DFT results

DFT (r2SCAN) run on O vacancy with added N near the amorphous Al₂O₃/amorphous InGaZnO₄ interface, 5.1 Å deep in a-Al₂O₃, measured from interface 2 (remark: one site in one model; includes a wider rearrangement of the stack; a lower structure may be missing; an unsure charge correction; not checked against measurements) finished: ΔE_pass relative to N₂ molecules, EF at mid-gap of a-InGaZnO₄ (negative = exothermic) = 3.07 eV, reaction energy of passivation by NH₃ with release of 3/2 H₂, Fermi level at midgap of amorphous InGaZnO₄ (negative = exothermic) = 4.06 eV
ωB97X-D3(BJ) run on gaseous Mo(MeCp)⁻, septet, anion of: (methylcyclopentadienyl)molybdenum finished: zero point energy (ZPE) = 2.985 eV
HSE06 on r²SCAN+rVV10 geometries run on Pca2₁ Hf₀.₅Zr₀.₅O₂ with 6.25% Ga on cation sites, compensated by vacancies on 1.56% of O sites, (111) film, 0% epitaxial strain, one Hf₁₅Zr₁₅Ga₂O₆₃ SQS supercell (remark: not checked against measurements) finished: calculated bandgap (counting any defect levels) = 5.15 eV
r²SCAN ΔSCF run on amorphous InGaZnO₄, Ga atom (with a share of the trapped electrons; neighbours O at 1.87, 1.88 and 1.93 Å; nearest metal In at 2.95 Å; 3.69 Å from the defect) at interstitial H (charge -1; as a hydroxyl; nearest metals Ga at 2.2 Å, Ga at 2.5 Å, Ga at 2.7 Å, Zn at 2.8 Å and In at 3.0 Å) (remark: not checked against measurements; a learned potential made the glass; metals trap two of the electrons, and in HSE06 such forms are almost never as stable as charge +1; includes a lasting rearrangement of the glass; without the cell's charged background, about 0.2 eV higher per unit of positive charge) finished: ΔBE(Ga 2p) relative to the Ga mean in the defect-free film = -0.54 eV